Simulation summary

## diamond cubic Si (#227), N at a substitutional site adjacent to Ge at a substitutional site, net spin 1 μB at charge 0 and 0 μB at charge -1
r2SCAN results
mass-weighted lattice relaxation ΔQ between the 0 and -1 charge states: 2.67 amu^½ Å
maximum ionic displacement between the 0 and -1 charge states: 0.26 Å

## beta-SiC, Ir-for-Si substitution, net spin 0 μB at charge +1 and 1 μB at charge 0
HISS results
mass-weighted lattice relaxation ΔQ between the +1 and 0 charge states: 0.72 amu^½ Å
maximum ionic displacement between the +1 and 0 charge states: 0.06 Å